DFT results

gas-phase reaction Ru(acac)3 → Ru(acac)2 + acac, acac: acetylacetonate / optB88-vdW//PBE0-D3(BJ) (remark: not checked against measurements) / reaction enthalpy at 298 K: 338.6 kJ/mol
bimolecular gas-phase exchange RhCl(CO)₂ + SiH(CH₃)₃ → RhH(CO)₂ + SiCl(CH₃)₃ / ωB97M-V//ωB97X-D3(BJ) (remark: not checked against measurements) / enthalpy of reaction at 298 K: -35.4 kJ/mol / ΔrG(100 °C, 1 bar): -38.3 kJ/mol / ΔrG(200 °C, 1 bar): -39.3 kJ/mol / ΔrG(300 °C, 1 bar): -40.5 kJ/mol / ΔrG(400 °C, 1 bar): -41.7 kJ/mol
gas-phase reaction cyclo[C(CH2)CHCHCHCH] → cyclo[C(CH)CHCHCHCH] + H / r2SCAN+rVV10//PBE0-D3(BJ) / reaction enthalpy at 298 K: 447.4 kJ/mol
gas-phase reaction Al(C2H5)3 → Al(C2H5)2(CH2) + CH3 / PBE0-D3(BJ) (remark: not checked against measurements) / reaction enthalpy at 298 K: 336.5 kJ/mol / reaction entropy ΔS at T = 298 K and p = 1 bar: 167 J/(mol K)
gas-phase reaction WO2I2 + SiH4 → WO2HI + SiH3I / r2SCAN-D4//PBE0-D3(BJ) (remark: not checked against measurements) / reaction enthalpy at 298 K: 62.0 kJ/mol
gas-phase reaction GaBr3 + H2S → GaBr2(SH) + HBr / CCSD(T)//PBE0-D3(BJ) (remark: not checked against measurements) / reaction enthalpy at 298 K: 27.6 kJ/mol
the gas-phase reaction Al(N(CH3)2)2(CH3) → Al(N(CH3)2)(CH3N)(CH3) + CH3 / ωB97M-V//PBE0-D3(BJ) (remark: not checked against measurements) / reaction enthalpy at 298 K: 359.7 kJ/mol
gas-phase oxidative addition RhCp + H2 → RhH2Cp / PBE0-D3(BJ)//ωB97X-D3(BJ) (remark: the same calculation in ωB97M-V missed its lab check on transition metals' reaction enthalpies) / enthalpy of reaction at 298 K: -114.3 kJ/mol
gas-phase reaction SiH3(NHiPr) → SiH2 + iPrNH2 / r2SCAN-D4//PBE0-D3(BJ) (remark: not checked against measurements) / reaction enthalpy at 298 K: 289.9 kJ/mol
gas-phase reaction PH2(tBu) + NH3 → PH2(NH2) + isobutane / ωB97M-V//PBE0-D3(BJ) (remark: not checked against measurements) / reaction enthalpy at 298 K: 0.3 kJ/mol / free energy change ΔG for the reaction at 298 K, 1 bar: -5 kJ/mol / free energy change ΔG for the reaction at 500 K, 1 bar: -8 kJ/mol / free energy change ΔG for the reaction at 700 K, 1 bar: -11 kJ/mol
gas-phase reaction Ge2H6 + H2O → GeH3(OH) + GeH4 / CCSD(T)//PBE0-D3(BJ) (remark: not checked against measurements) / reaction enthalpy at 298 K: 14.5 kJ/mol
the gas-phase reaction TaCl4(NiPr2) → TaCl4(NHiPr) + propene / PBE0-D3(BJ) (remark: not checked against measurements) / reaction enthalpy at 298 K: 77.6 kJ/mol / reaction entropy ΔSr (298 K, 1 bar): 196 J/(mol K)
gas-phase reaction MoCl4(NCMe)2 + NH3 → MoCl3(NH2)(NCMe)2 + HCl, NCMe: acetonitrile / ωB97M(2)//PBE0-D3(BJ) (remark: not checked against measurements) / reaction enthalpy at 298 K: 35.8 kJ/mol
the gas-phase reaction cyclo[CH(SiI3)CHCHCHCH] → cyclo[C(SiI2)CHCHCHCH] + HI / ωB97M(2)//PBE0-D3(BJ) (remark: not checked against measurements) / reaction enthalpy at 298 K: 268.2 kJ/mol
gas-phase reaction cyclo[C(CH2CH3)CH2CH2CH2CH] → cyclo[C(CH2CH3)CH2CH2CHCH] + H / rev-vdW-DF2//PBE0-D3(BJ) (remark: not checked against measurements) / reaction enthalpy at 298 K: 339.7 kJ/mol
gas-phase abstraction from SiH₃Cl by atomic hydrogen to form SiH₃ and HCl / CCSD(T)//ωB97X-D3(BJ) / enthalpy of reaction at 298 K: 21.5 kJ/mol
the gas-phase reaction TaBr5 → TaBr4 + Br / ωB97M(2)//PBE0-D3(BJ) (remark: not checked against measurements) / reaction enthalpy at 298 K: 275.5 kJ/mol
gas-phase protolysis Ru(CH3)Cp(CO)2 + CH3OH → Ru(CH3O)Cp(CO)2 + CH4 / PBE0-D3(BJ)//ωB97X-D3(BJ) (remark: the same calculation in ωB97M-V missed its lab check on transition metals' reaction enthalpies) / enthalpy of reaction at 298 K: 9.4 kJ/mol
IrCl₃ + CH₃OH → Ir(CH₃O)Cl₂ + HCl (gas-phase protonolysis) / PW6B95-D3(BJ)//ωB97X-D3(BJ) (remark: the same calculation in ωB97M-V missed its lab check on transition metals' reaction enthalpies; a ground state's spin is unsure; strong spin-orbit coupling is left out) / enthalpy of reaction at 298 K: 23.0 kJ/mol
the gas-phase ligand exchange RhF6 + SiH2Cl2 → RhHF5 + SiHCl2F / r2SCAN-D4//ωB97X-D3(BJ) (remark: not checked against measurements; a species has a lower, rearranged form) / enthalpy of reaction at 298 K: -164.9 kJ/mol
gas-phase silylation Ru(C2H5)Cp(CO)2 + SiHCl3 → Ru(SiCl3)Cp(CO)2 + C2H6 / r2SCAN-D4//ωB97X-D3(BJ) (remark: not checked against measurements) / enthalpy of reaction at 298 K: -155.0 kJ/mol
gas-phase reaction B(OtBu)3 + NH3 → B(NH2)(OtBu)2 + tBuOH / ωB97M(2)//PBE0-D3(BJ) (remark: not checked against measurements) / reaction enthalpy at 298 K: 40.5 kJ/mol
gas-phase reaction BiPh3 + NH3 → BiPh2(NH2) + C6H6 / r2SCAN-D4//PBE0-D3(BJ) (remark: not checked against measurements) / reaction enthalpy at 298 K: -5.3 kJ/mol
gas-phase reaction Ti(OMe)4 + H2S → Ti(OMe)3(SH) + MeOH / ωB97M(2)//PBE0-D3(BJ) (remark: not checked against measurements) / reaction enthalpy at 298 K: 28.0 kJ/mol